Simulation summary

At the PBEsol level, the (11-20) face of Pd<sub>3</sub>Mg<sub>2</sub>Sb [P-3m1, no. 164] (t<sub>film</sub> = 6.8 Å) shows a specific surface energy of 1.00 J/m2.